compound	symmetry	case	theory	remark	result
ZnInGaO<sub>4</sub> (indium gallium zinc oxide)	No. 160	Be-on-Zn substitution (Be<sub>Zn</sub>), direction-averaged, ordered cell, neutral charge state, n<sub>def</sub> = 1×10^20 cm^-3	PBEsol (partly with r2SCAN force constants) + T-matrix and Boltzmann transport	the same calculation in r2SCAN missed its lab check; the real, disordered material conducts heat much less well	lattice thermal conductivity at 200 K 35.0 W/(m K); lattice thermal conductivity at 400 K 15.0 W/(m K); lattice thermal conductivity at 600 K 9.53 W/(m K)
bare RuAl (110) substrate	-	C atom (in C12H13Ru; bonded to H and 2 C, and to Ru of the surface; one of 2 alike) of reacted (benzene)(1,3-cyclohexadiene)ruthenium (split into C12H13Ru (on Al and Ru) and H (on Ru)), surface concentration Γ = 1.00 nm⁻²	r2SCAN on r2SCAN+rVV10 geometries	other products may be lower	Bader charge of C (ground state) -0.10 e; Bader charge of C (with the core hole, counting its charge) -1.21 e; adsorbate's gain of Bader electrons with the core hole (which overstates the charge transfer) 0.88; range of the initial-state C 1s shifts over the like atoms (highest less lowest) 0.11 eV
3C-SiC	F-43m	Ni on Si's site, net spin 1 μB at charge +1 and 2 μB at charge 0	DFT-HSE06	such energies were too low in their lab check	vertical emission energy if radiative (electron capture at charge +1) 1.43 eV; vertical photoionization energy (electron release from charge 0) 1.99 eV; vertical emission energy if radiative (hole capture at charge 0) 0.24 eV; vertical photoionization energy (hole release from charge +1) 0.79 eV
Rh adatom on Rh(111), ε<sub>biax</sub> = +1.5%	-	-	DFT-PBEsol	functionals disagree on its spin	distance to the nearest Rh atom (at its lowest site) 2.42 Å; height above the clean surface's outermost atom (at its lowest site) 1.73 Å; Bader charge (at its lowest site) 0.01 e; magnitude of its Hirshfeld spin moment (at its lowest site) 0.00 μB; energy in the hcp hollow less that in the fcc hollow -0.088 eV
(100) surface of Si<sub>0.5</sub>Ge<sub>0.5</sub> whose dimers each carry OH on silicon and H on germanium, on alternate sides of the row	-	etch step (*Ge)(*GeH)(*Si)Si(OH) + HF(g) → (*Ge)(*Si)SiF(OH) + *GeH2 (HF breaking the Si-Ge dimer bond), scission of the 2.46 Å bond at the Si center initially coordinated by one O (1.66 Å), one Si (2.36 Å) and two Ge (2.40, 2.46 Å), 1.22 nm² cell	r2SCAN+rVV10	its k-points omit Γ, so the gap may be too wide; one random arrangement of the alloy	highest occupied level of the slab (before the step, relative to vacuum) -4.72 eV; lowest unoccupied level of the slab (before the step, relative to vacuum) -3.24 eV
gas-phase dissociative ionization e⁻ + SnEt2 → SnEt + C2H5⁺ + 2 e⁻	-	-	ωB97M-V//ωB97X-D3(BJ)	not checked against measurements	thermochemical threshold energy at 0 K 10.14 eV
Cl on O's site in amorphous In-Zn oxide (In:Zn = 5:1)	-	charge -1, as a chloride ion, with two electrons trapped near it, with Cl bonded to Zn at 2.33 Å, In at 2.64 Å, In at 2.80 Å	DFT-r2SCAN	a learned potential made the glass; in a larger cell the conduction band may take its electrons	highest harmonic wavenumber of the defect's atoms, with the host held 235 cm-1; Bader charge of that Cl -0.68 e
amorphous In-Ga-Zn oxide (In:Ga:Zn = 2:1:3)	-	O atom (neighbours Ga at 1.88 Å (which has 4 O), Zn at 1.98 Å (4 O), Zn at 2.12 Å (3 O), In at 2.29 Å (6 O); 2.55 Å from the defect) at an O vacancy holding two H (charge 0; as two H on metals; the missing O was bonded to 1 In, 1 Ga and 2 Zn; nearest metals Ga at 1.9 Å, Zn at 2.1 Å, Zn at 2.1 Å, In at 2.4 Å and Zn at 3.3 Å)	LAK on r2SCAN geometries	such values missed their lab check; a learned potential made the glass	quadrupole coupling C_Q of ¹⁷O 3.36 MHz; field-gradient asymmetry η 0.86